{"formula": "Ga-doped Ru(101̄0) (one substitutional dopant, site 4.6 Å below the surface)", "xc": "BEEF-vdW on rescaled rev-vdW-DF2 geometries", "remark": "the same calculation in rev-vdW-DF2 missed its lab check on pure metals", "substitution energy of Ga for Ru (Ga referenced to gas-phase GaH₃ minus 3/2 H₂, Ru to solid Ru) [eV]": -1.41}
{"formula": "InP (F-43m) with Si replacing 3.12% of the P atoms (6.1×10²⁰ cm⁻³)", "case": "periodic array of neutral dopants, at the undoped r2SCAN+rVV10 lattice", "xc": "DFT (r2SCAN)", "remark": "not checked against measurements", "spin-orbit-induced change in the band-filling energy E_v − E_F of the undoped host at equivalent rigid-band hole doping [eV]": 0.028}
{"formula": "amorphous InGaZnO_x (In/Ga/Zn molar ratio 2/1/1)", "case": "O atom (neighbours Zn at 1.92 Å (which has 4 O), In at 2.03 Å (6 O), In at 2.13 Å (6 O); 3.4 Å from the defect) at an O vacancy (charge 0; the missing O was bonded to 2 In and 2 Zn; nearest metals In at 1.3 Å, In at 1.8 Å, Zn at 2.3 Å, Zn at 2.7 Å and Ga at 3.5 Å)", "xc": "HSE06 on r²SCAN geometries", "remark": "such values missed their lab check; a learned potential made the glass; includes a lasting rearrangement of the glass", "¹⁷O quadrupole coupling constant (C_Q) [MHz]": 5.31, "electric field gradient asymmetry parameter": 0.60}
{"formula": "fragmentation of an isolated PtBr₂(CO) molecule into PtBr₂⁻ and CO upon electron attachment", "xc": "ωB97M-V//ωB97X-D3(BJ)", "remark": "not checked against measurements", "thermochemical onset at 0 K [eV]": -2.14}
{"formula": "InGaZnO₄", "sg": "P2/m, #10", "case": "Li(Zn)-Sn(In) complex, with its cations ordered, in its lowest form at each charge", "xc": "DD-r²SCAN", "remark": "the pair may not be bound; not checked against measurements", "(+/0) charge transition level above the VBM [eV]": 0.80, "pressure coefficient of the (+1/0) charge transition level with respect to the valence band edge [meV/GPa]": -22, "pressure coefficient of the (+1/0) transition level relative to the conduction band, as depth below the CBM [meV/GPa]": 45}
{"formula": "hydroxylated (0001) surface of α-Al₂O₃ with a bridging OH density of 15.3 nm⁻²", "case": "Zr atom (in C4H12N2Zr; bonded to 2 N, and to 3 O of the surface) of the adsorbed product of the step O-H* + O-Zr(NMe2)3* → (O)2Zr(NMe2)2* + HNMe2 (earlier: Zr(NMe2)4 binds at O-H and loses NMe2 as HNMe2), coverage 0.73 per nm²", "xc": "r²SCAN ΔSCF on r²SCAN+rVV10 geometries", "remark": "its lab check passed, but had no case like this; its calibration, in a metal, may not carry over; the product may have lower forms; less sure for a transition metal in a compound", "Zr 3d5/2 binding energy (referenced to the vacuum level of the adsorbate-free surface, calibrated to one measured line) [eV]": 184.90}
{"formula": "isolated system of one neutral boron atom and one neutral iodine atom", "case": "lowest electronic state found, spin-unrestricted", "xc": "scalar-relativistic r²SCAN", "remark": "the basis may hold a barely bound electron too tightly", "net number of unpaired spins at a separation of 0.15 Å": 2}
{"formula": "adlayer of IrCp on Ir(211)", "case": "1.82 nm² cell", "xc": "rev-vdW-DF2", "remark": "lies above a mixture of thinner and denser layers in rev-vdW-DF2", "φ (coverage 3.8 nm⁻²) [eV]": 3.58, "average Bader charge per adsorbate at a coverage of 3.8 nm⁻² [e]": 0.01}
{"formula": "one Cd atom on free-standing graphene with a trivacancy", "xc": "rev-vdW-DF2 on r²SCAN+rVV10 geometries", "remark": "not checked against measurements; leaving the opening costs more; this method shows no barrier at that structure", "energy barrier for passing through the monolayer from its lowest-energy site [eV]": -0.01}
{"formula": "In-Zn-O in the amorphous phase (In:Zn at. ratio 1:5)", "case": "O atom (bonded to 1 In and 3 Zn; 3.42 Å from the defect) at interstitial H (charge +1; as a hydroxyl; nearest metals Zn at 2.4 Å, Zn at 2.4 Å, Zn at 2.6 Å, Zn at 2.7 Å and Zn at 2.7 Å)", "xc": "HSE06 on r²SCAN geometries", "remark": "such values missed their lab check; a learned potential made the glass", "¹⁷O quadrupole coupling constant (C_Q) [MHz]": -1.58}
{"formula": "a-Si₃N₄ with 4.3 NH₂/nm² and 4.3 NH/nm²", "case": "reaction [C5H7O2]* + MoOF4 → F* + [C5H7O2]MoOF3 at a full inhibitor layer of acetylacetone (enol) (bound by Hacac + NH2* → C5H7O2* + NH3; 3.4 per nm²), less one molecule per cell,, 1.16 nm² cell", "xc": "rev-vdW-DF2//r²SCAN+rVV10", "remark": "not checked against measurements; an unconfirmed saddle; its edge-sharing tetrahedra may be unusually reactive; one patch of a glass that a learned potential made; the slab has a lower form", "apparent barrier (transition state vs. separated reactants) [eV]": 1.25, "reaction barrier from the adsorbed state [eV]": 2.32}
{"formula": "a free-standing (111) film of 3 cation layers cut from polar orthorhombic (Pca21) HfO2", "case": "polar axis c, with 1 × (OH⁻ added on the positive face and H⁺ added on the negative face) per 45 Å² cell", "xc": "LDA on r²SCAN+rVV10 geometries", "remark": "not checked against measurements", "surface energy per unit area (mean of both faces, relative to the crystal and free H2O at 0 K) [J/m²]": 1.18, "formation energy relative to monoclinic P21/c bulk and gas-phase H₂O at 0 K [meV per cation]": 597.5, "total energy of the corresponding bulk phase relative to the bulk m-phase (P21/c) [meV per cation]": 48.6, "H₂O uptake energy of the bare film, normalised to the number of charge pairs placed on its faces (negative if favourable) [eV]": -2.318}